Simulation summary

Formula & System & Method & Remark & Initial-state Zn 1s binding-energy shift (relative to its element's mean in the defect-free film) [eV] & Initial-state Zn 1s binding-energy shift (relative to the same atom without the defect) [eV] \\
\hline
amorphous ternary oxide containing indium and zinc in a mole ratio of 1 to 2 & Zn atom (bonded to 4 O; 3.58 Å from the defect) at interstitial H (charge -1; as a hydroxyl; nearest metals Zn at 2.5 Å, Zn at 2.5 Å, Zn at 2.6 Å, Zn at 2.6 Å and In at 2.7 Å) & DFT-r2SCAN & not checked against measurements; a learned potential made the glass; it may ionize in a larger cell; metals trap two of the electrons, and in HSE06 such forms are almost never as stable as charge +1; without the cell's charged background, about 0.2 eV higher per unit of positive charge; with the core hole its sign may differ & 0.06 & -0.14 \\
a-InGaZnO4 (low density, 4.75 g/cc) & Zn atom (bonded to 3 O; to 4 O without the defect; 1.77 Å from the defect) at an O vacancy holding one H (charge -1; as H on metal; the missing O was bonded to 1 In, 1 Ga and 1 Zn; nearest metals In at 1.7 Å, Zn at 1.8 Å, Ga at 2.3 Å, In at 3.7 Å and In at 4.2 Å) & DFT-r2SCAN & not checked against measurements; a learned potential made the glass; metals trap two of the electrons, and in HSE06 such forms are almost never as stable as charge +1; without the cell's charged background, about 0.2 eV higher per unit of positive charge; with the core hole its sign may differ & 0.31 & 0.48 \\
amorphous In-Ga-Zn-O (In:Ga:Zn = 1:1:4) & Zn atom (bonded to 4 O; 3.24 Å from the defect) at an O vacancy holding one H (charge +1; as H on metal; the missing O was bonded to 1 Ga and 2 Zn; nearest metals Ga at 1.7 Å, Zn at 1.9 Å, Zn at 2.9 Å, Ga at 3.4 Å and Zn at 3.4 Å) & DFT-r2SCAN & not checked against measurements; a learned potential made the glass; without the cell's charged background, about 0.2 eV higher per unit of positive charge; with the core hole its sign may differ & 0.20 & -0.01 \\
amorphous ternary oxide containing indium and zinc in a mole ratio of 1 to 3 & Zn atom (bonded to 4 O; 2.60 Å from the defect) at interstitial H (charge -1; as a hydroxyl; nearest metals Zn at 2.6 Å, In at 2.7 Å, In at 2.8 Å, Zn at 2.9 Å and Zn at 2.9 Å) & DFT-r2SCAN & not checked against measurements; a learned potential made the glass; it may ionize in a larger cell; metals trap two of the electrons, and in HSE06 such forms are almost never as stable as charge +1; without the cell's charged background, about 0.2 eV higher per unit of positive charge; with the core hole its sign may differ & -0.28 & -0.12 \\
amorphous ternary oxide containing gallium and zinc in a mole ratio of 1 to 1 & Zn atom (bonded to 5 O; to 4 O without the defect; 2.17 Å from the defect) at an O vacancy (charge +2; the missing O was bonded to 1 Ga and 3 Zn; nearest metals Ga at 2.1 Å, Zn at 2.2 Å, Zn at 2.2 Å, Zn at 2.2 Å and Ga at 3.0 Å) & DFT-r2SCAN & not checked against measurements; a learned potential made the glass; includes a lasting rearrangement of the glass; without the cell's charged background, about 0.2 eV higher per unit of positive charge; with the core hole its sign may differ & -0.11 & -0.23 \\
amorphous ternary oxide containing indium and zinc in a mole ratio of 1 to 5 & Zn atom (bonded to 4 O; 3.61 Å from the defect) at an O vacancy holding one H (charge -1; as H on metal; the missing O was bonded to 3 In; nearest metals In at 2.1 Å, In at 2.1 Å, In at 2.3 Å, In at 3.5 Å and Zn at 3.5 Å) & DFT-r2SCAN & not checked against measurements; a learned potential made the glass; it may ionize in a larger cell; metals trap two of the electrons, and in HSE06 such forms are almost never as stable as charge +1; without the cell's charged background, about 0.2 eV higher per unit of positive charge; with the core hole its sign may differ & -0.20 & -0.08 \\
amorphous In-Ga-Zn-O (In:Ga:Zn = 5:1:3) & Zn atom (neighbours O at 1.93, 1.94 and 2.04 Å; H at 1.64 Å; nearest metal In at 2.75 Å; 1.64 Å from the defect) at an O vacancy holding one H (charge -1; as H on metal; the missing O was bonded to 3 In and 1 Zn; nearest metals In at 1.9 Å, Zn at 2.3 Å, In at 2.3 Å, In at 2.5 Å and In at 3.7 Å) & DFT-r2SCAN & not checked against measurements; a learned potential made the glass; it may ionize in a larger cell; metals trap two of the electrons, and in HSE06 such forms are almost never as stable as charge +1; without the cell's charged background, about 0.2 eV higher per unit of positive charge; with the core hole its sign may differ & -0.06 & 0.15 \\
amorphous In-Ga-Zn-O (In:Ga:Zn = 5:1:6) & Zn atom (bonded to 4 O; 3.30 Å from the defect) at interstitial H (charge +1; as a hydroxyl; nearest metals Zn at 2.2 Å, Zn at 2.3 Å, Zn at 2.4 Å, In at 2.8 Å and In at 2.9 Å) & DFT-r2SCAN & not checked against measurements; a learned potential made the glass; without the cell's charged background, about 0.2 eV higher per unit of positive charge; with the core hole its sign may differ & 0.19 & 0.06 \\
amorphous In-Ga-Zn-O (In:Ga:Zn = 3:1:2) & Zn atom (bonded to 5 O; 3.56 Å from the defect) at an O vacancy (charge 0; the missing O was bonded to 2 In, 1 Ga and 1 Zn; nearest metals Ga at 1.5 Å, In at 1.9 Å, Zn at 2.0 Å, In at 2.6 Å and Ga at 3.0 Å) & DFT-r2SCAN & not checked against measurements; a learned potential made the glass; with the core hole its sign may differ & -0.09 & -0.03 \\
amorphous In-Ga-Zn-O (In:Ga:Zn = 1:1:2) & Zn atom (neighbours O at 1.95, 2.00 and 2.03 Å; H at 1.69 Å; nearest metal In at 2.85 Å; 1.69 Å from the defect) at interstitial H (charge -1; as H on metal; nearest metals Zn at 1.7 Å, In at 1.9 Å, Ga at 2.9 Å, Zn at 3.4 Å and Zn at 3.5 Å) & DFT-r2SCAN & not checked against measurements; a learned potential made the glass; usually not the lowest form at this charge; without the cell's charged background, about 0.2 eV higher per unit of positive charge; with the core hole its sign may differ & 0.71 & 0.54 \\
amorphous In-Ga-Zn-O (In:Ga:Zn = 1:2:1) & Zn atom (bonded to 4 O; 3.90 Å from the defect) at an O vacancy holding one H (charge +1; as H on metal; the missing O was bonded to 1 In, 2 Ga and 1 Zn; nearest metals Ga at 1.8 Å, Ga at 2.1 Å, In at 2.2 Å, Zn at 2.4 Å and Zn at 3.6 Å) & DFT-r2SCAN & not checked against measurements; a learned potential made the glass; without the cell's charged background, about 0.2 eV higher per unit of positive charge; with the core hole its sign may differ & -0.04 & 0.16 \\
amorphous In-Ga-Zn-O (In:Ga:Zn = 1:3:2) & Zn atom (bonded to 5 O; 3.66 Å from the defect) at an O vacancy (charge 0; the missing O was bonded to 3 Ga; nearest metals Ga at 1.4 Å, Ga at 1.6 Å, Ga at 3.3 Å, Zn at 3.3 Å and Zn at 3.3 Å) & DFT-r2SCAN & not checked against measurements; a learned potential made the glass; with the core hole its sign may differ & 0.21 & 0.36 \\